First-principles data

* AgCa$_{12}$Zn$_{6}$ [#204]: r2SCAN net magnetization 0.00 μB per atom